compound, system, method, remark, energy of substitutional Zn relative to the lowest-energy Zn configuration there [eV], energy of the Zn_Ru–v_Ru pair above the most favourable Zn configuration there [eV]
Zn diffusion along the coincidence interface of Ru(0001) with O-terminated α-quartz SiO2(0001), "13:4 heterointerface supercell, azimuthal angle 13.9°, misfit strain of -0.9% and -0.9% accommodated in SiO2", PBEsol, the same calculation in r2SCAN missed its lab check; an idealized interface, 0.00, 0.26